HSE06 predicts that the Ga-Ga pair (Ga_Si–Ga_Si) in 4H-silicon carbide (4H polytype, charge -1, spin 1/2, on the hexagonal site of Si and the hexagonal site of Si, about Cs symmetry, nucleus: Si with 4 C at 1.82 to 1.90 Å, 1.82 Å from the atom with the most spin) (remark: the isotropic part lacks core polarization) has an isotropic hyperfine constant a(²⁹Si) of 22.4 MHz and a ²⁹Si dipolar hyperfine coupling T (A∥ = a_iso + 2T) of -0.15 MHz.